Calculated properties

Q: What does r2SCAN+U give for cubic Ba₂NiO₆U(100) surface (space group No. 225)?
A: The surface formation energy is 1.05 J/m2.

Q: What does r2SCAN+rVV10 give for triclinic Cl₅K(211) surface (space group No. 2)?
A: The surface formation energy is 0.16 J/m2.

Task: estimate the r2SCAN+rVV10 result for monoclinic F₂O₉Pb₂Ti₄(10-1) surface (space group No. 12).
Answer: surface formation energy 0.85 J/m2

Task: estimate the r²SCAN result for orthorhombic Ag₃BaF₆(041) surface (space group No. 65) (remark: perhaps lowered by a distortion).
Answer: surface formation energy 0.31 J/m2

Task: estimate the r²SCAN result for rhombohedral ordered ScTe₀.₅Se₀.₅(01-12) surface (space group No. 160).
Answer: surface formation energy 0.72 J/m2

Q: What does r²SCAN give for cubic Al₁₆Pd₇Ti₆(111) surface (space group No. 225)?
A: The surface formation energy is 1.58 J/m2.

Q: What does r²SCAN give for L21 AlFe₂Ti(100) surface?
A: The surface formation energy is 2.10 J/m2.

Task: estimate the r2SCAN+rVV10 result for zinc-blende AlN(110) surface.
Answer: surface formation energy 2.72 J/m2

Q: What does r²SCAN give for orthorhombic AlLa(310) surface (space group No. 63)?
A: The surface formation energy is 1.07 J/m2.

Q: What does r2SCAN+rVV10 give for the (111) surface of Cu6I5Br (space group Cm) (remark: perhaps lowered by a distortion)?
A: The surface formation energy is 0.27 J/m2.

Q: What does r2SCAN+rVV10 give for rock-salt ClNa(210) surface (space group No. 225)?
A: The surface formation energy is 0.40 J/m2.
Experiment gives ClNa (Fm-3m) a surface energy of 0.3 J/m² (single crystal).

Task: estimate the r²SCAN result for trigonal F₂K₃NaO₆P₂(01-11) surface (space group No. 164).
Answer: surface formation energy 0.40 J/m2